First-principles data

Crystal, Symmetry, Case, Theory, Remark, Result
Ba₂GeZn, "Amm2, no. 38", on the lattice of Ba2SnGe, DFT-PBEsol, -, DOS near EF (about ±0.2 eV) 0.903 states/eV per atom; average band velocity magnitude at EF 2.077 10⁵ m/s
Zr4Au3In, P4/mmm, -, BEEF-vdW, -, DOS near EF (about ±0.2 eV) 1.059 states/eV per atom
PtNiSe4, P2/m, -, r2SCAN+rVV10, -, DOS near EF (about ±0.2 eV) 0.397 states/eV per atom
Pt2Mo-type Ni₂V, -, +2% uniaxial strain along [001], DFT-PBEsol, -, "DOS near EF (about ±0.2 eV) 0.849 states/eV per atom; average band velocity magnitude at EF 3.436 10⁵ m/s; strain energy 3.688 meV atom⁻¹; σ (uniaxial, tension positive) 5.307 GPa"
Hf₂NS, "P6₃/mmc, no. 194", -, DFT-PBEsol, -, DOS near EF (about ±0.2 eV) 0.397 states/eV per atom; polycrystalline shear modulus in the Voigt-Reuss-Hill approximation 105.4 GPa; E_VRH 268.8 GPa; elastic stiffness coefficient c11 303.3 GPa; elastic stiffness coefficient c12 125.2 GPa; elastic stiffness coefficient c13 154.7 GPa
Fe2Ge, P63/mmc, -, DFT-HSE06, -, DOS near EF (about ±0.2 eV) 0.421 states/eV per atom; degree of spin polarisation around EF -44.35 %; largest local magnetic moment (spin contribution) 3.142 μB
HfOs₄Pt, "F4̄3m, no. 216", -, DFT (LDA), -, DOS near EF (about ±0.2 eV) 1.528 states/eV per atom
BaGaMgSn₂, "I4̄m2, no. 119", -, DFT-r2SCAN, -, DOS near EF (about ±0.2 eV) 0.445 states/eV per atom; intraband plasma frequency ωp (isotropic average) 3.994 eV; in-plane Drude plasma frequency 3.211 eV; intraband plasma frequency ωp (E ∥ c) 5.219 eV; ρ × λ (directional average) 20.45 10⁻¹⁶ Ω m²; in-plane ρλ product 30.62 10⁻¹⁶ Ω m²
Ni4Zn3Al, I4/mmm, at 5 GPa, DFT-HSE06, -, DOS near EF (about ±0.2 eV) 0.265 states/eV per atom
AlB2-type B₂Zr, -, +6.75% shear strain between [11-20] and [1-100], rev-vdW-DF2, -, DOS near EF (about ±0.2 eV) 0.100 states/eV per atom; strain energy 37.31 meV atom⁻¹; shear stress 17.14 GPa
CaLaCd2, Fm-3m, -, mBEEF, -, DOS near EF (about ±0.2 eV) 0.652 states/eV per atom; average band velocity magnitude at EF 5.044 10⁵ m/s
CoFeRhSi, "F4̄3m, no. 216", -, r2SCAN+rVV10, -, DOS near EF (about ±0.2 eV) 0.637 states/eV per atom; average band velocity magnitude at EF 3.602 10⁵ m/s; degree of spin polarisation around EF -51.54 %; largest local magnetic moment (spin contribution) 3.254 μB
rutile O₂W, "P4₂/mnm, no. 136", -1% biaxial strain in the (100) plane, HSEsol+SOC, -, DOS near EF (about ±0.2 eV) 0.160 states/eV per atom
Zr2SSe2Te, Cm, -1.5% uniaxial strain along [010], rVV10, -, "DOS near EF (about ±0.2 eV) 0.133 states/eV per atom; strain energy 1.672 meV atom⁻¹; σ (uniaxial, tension positive) -1.236 GPa"
Nb4Mo3Pt, Pmmm, -, DFT-PBEsol, -, DOS near EF (about ±0.2 eV) 0.721 states/eV per atom
CaGe₃Mg₄, "P4/mmm, no. 123", -, SCAN, -, DOS near EF (about ±0.2 eV) 0.169 states/eV per atom
YAg2Zn2, I4/mmm, +1.2% biaxial strain in the (110) plane, r2SCAN-L, -, DOS near EF (about ±0.2 eV) 0.533 states/eV per atom
IrSbV, "F4̄3m, no. 216", at 2.5 GPa, DFT (LDA), -, DOS near EF (about ±0.2 eV) 0.821 states/eV per atom; average band velocity magnitude at EF 2.191 10⁵ m/s; degree of spin polarisation around EF 80.48 %; largest local magnetic moment (spin contribution) 0.998 μB
BiO₆PbPt, "P312, no. 149", -1.2% biaxial strain in the (0001) plane, DFT-r2SCAN, -, DOS near EF (about ±0.2 eV) 0.303 states/eV per atom; strain energy 2.835 meV atom⁻¹; average in-plane stress (σxx + σyy)/2 (tensile > 0) -2.726 GPa
MgGd3O, Pm-3m, -, N12, not the ground state, DOS near EF (about ±0.2 eV) 2.408 states/eV per atom; degree of spin polarisation around EF -72.55 %; largest local magnetic moment (spin contribution) 6.636 μB
Zr4CN3, Cmmm, -, vdW-DF3-opt1, -, DOS near EF (about ±0.2 eV) 0.290 states/eV per atom
AlLa₂Si₂, "Immm, no. 71", on the lattice of Y2AlSi2, r2SCAN+SOC, -, DOS near EF (about ±0.2 eV) 0.761 states/eV per atom
CuLiPt₂, "Fm3̄m, no. 225", -, r2SCAN+D3(BJ)-ATM, -, DOS near EF (about ±0.2 eV) 0.646 states/eV per atom; average band velocity magnitude at EF 4.179 10⁵ m/s
In₂TaTi₃, "P4/mmm, no. 123", at 7.5 GPa, SCAN+rVV10, -, DOS near EF (about ±0.2 eV) 0.594 states/eV per atom